At the ωB97M-V without VV10//ωB97X-D3(BJ) level, gaseous TaCl2Br (name: bromodichlorotantalum) (remark: not checked against measurements; a ground state's spin is unsure) shows a mean static electronic polarizability of 14.3 Å³. According to optB88-vdW//r²SCAN+rVV10, trimethylamine adsorbed on amorphous Al2O3 with 7.2 OH per nm² (1.11 nm² cell) (remark: not checked against measurements; one patch of a glass that a learned potential made; the slab has a lower form) has a molecular adsorption energy (negative if bound) of -1.47 eV. According to transition-state theory on rev-vdW-DF2//r²SCAN+rVV10, the reaction [C5H9O2]* + Ru(tmm)(CO)3 → [C5H9O2]Ru(tmm)(CO)2* + CO (Ru(tmm)(CO)3 = tricarbonyl(trimethylenemethane)ruthenium) at a full inhibitor layer of pivalic acid (bound by tBuCOOH → C5H9O2* + ½ H2; 3.9 per nm²) on pristine TiN(100) (1.78 nm² slab cell, gas phase at 10 Pa) (remark: not checked against measurements; from a constrained structure, not a true saddle; its electronic state is in doubt; the final products' energy is unknown; the reference layer relaxed to a lower form; with estimated vibrations) has a log10 of the net rate per site in s⁻¹, ignoring competing reactions (150 °C) of -109.2, a log10 of the net rate per site in s⁻¹, ignoring competing reactions (250 °C) of -88.8 and a log10 of the net rate per site in s⁻¹, ignoring competing reactions (350 °C) of -74.9. At the rev-vdW-DF2 level, the band of the antisymmetric Si-O stretch of O bonded to two Si (the higher in wavenumber of 2 such; one mode per cell) at the reacting site after the step O-H* + O-SiCl3* → (O)2SiCl2* + HCl (earlier: SiCl4 binds at O-H and loses Cl as HCl) on OH-terminated amorphous SiO2 (4.1 OH nm⁻²) (simulation cell of 1.5 nm²) (remark: one small patch, and a learned potential made the glass; the product may have lower forms) shows a mean length of the stretching bonds of 1.640 Å.